First-principles data

monoclinic Zr3Y3Sb5As (Cm, #8) by GGA-PBEsol → formation energy from the elements -1.0 eV atom⁻¹
trigonal potassium metagallate (KGaO2) (P-3m1, #164) by GGA-PBEsol → formation energy from the elements -1.8 eV atom⁻¹
orthorhombic GeN (Pnnm, #58) by r²SCAN+D3(BJ) → formation energy from the elements -0.1 eV atom⁻¹
cubic ordered ScGa0.5Al0.5 (Fm-3m, #225) by MS-B86bl → formation energy from the elements -0.5 eV atom⁻¹
InAsO4 (Cmmm) by GGA-PBEsol → formation energy from the elements -1.3 eV atom⁻¹; vs experimental value: InAsO4 (phase not stated): formation enthalpy = -233.8 kcal/mol (298 K)
B2Al2P3Sb (R3m) by PET-MAD-S 1.6 (machine-learned potential) → formation energy from the elements -0.1 eV atom⁻¹
Ca6S5 (C2/m) by MACE-MPA-0+D3(BJ) (machine-learned potential) → formation energy from the elements -2.1 eV atom⁻¹
tetragonal PbAgSeF (P4/nmm, #129) by HSE (remark: doubtful: it includes the strain energy of another functional's geometry) → formation energy from the elements -1.1 eV atom⁻¹
orthorhombic Au2Cs3I (Immm, #71) by r²SCAN+SOC → formation energy from the elements -0.8 eV atom⁻¹
Mn2WSi (Ama2) by r²SCAN (remark: doubtful: a missing or small moment may come from starting with too little spin, or none) → formation energy from the elements 0.1 eV atom⁻¹
orthorhombic Al4Ni3Pt (Cmmm, #65) by r²SCAN-L → formation energy from the elements -0.7 eV atom⁻¹
rhombohedral Pb4SSe2Te (R3m, #160) by HSE (remark: doubtful: it includes the strain energy of another functional's geometry) → formation energy from the elements -0.6 eV atom⁻¹
tetragonal AlInAg2Zn2Zr2 (P-4m2, #115) by optB88-vdW (remark: doubtful: it includes the strain energy of another functional's geometry) → formation energy from the elements -0.1 eV atom⁻¹
trigonal TiMoSi3C5 (P3m1, #156) by r²SCAN → formation energy from the elements 0.0 eV atom⁻¹
Ta2AuAl (P4/mmm) by HSE → formation energy from the elements -0.2 eV atom⁻¹
triclinic RbSeO4 (P-1, #2) by r²SCAN (remark: doubtful: it relaxed to a cell whose proportions differ from the given one's by over 8%) → formation energy from the elements -1.0 eV atom⁻¹
hexagonal AuBa (P63/mmc, #194) by GGA-PBEsol → formation energy from the elements -0.6 eV atom⁻¹
trigonal W3Ti2CN4 (P3m1, #156) by WC (remark: doubtful: it includes the strain energy of another functional's geometry) → formation energy from the elements -0.9 eV atom⁻¹
cubic Rh3ScC (Pm-3m, #221) by r²SCAN → formation energy from the elements -0.6 eV atom⁻¹
tetragonal CoHf2 (I4/mcm, #140) by rVV10 → formation energy from the elements -0.3 eV atom⁻¹
monoclinic Ag4Li4SeS3 (Cm, #8) by GGA-PBEsol → formation energy from the elements -0.7 eV atom⁻¹
hexagonal MoPtTe4 (P-6m2, #187) by r²SCAN (remark: doubtful: it includes the strain energy of another functional's geometry) → formation energy from the elements -0.2 eV atom⁻¹
tetragonal SnZnAu2Sr (I-4m2, #119) by vdW-DF2 (remark: doubtful: it relaxed to a cell whose proportions differ from the given one's by over 8%) → formation energy from the elements -0.6 eV atom⁻¹
orthorhombic FePSe (Pmn21, #31) by optB86b-vdW (remark: doubtful: it includes the strain energy of another functional's geometry) → formation energy from the elements -0.4 eV atom⁻¹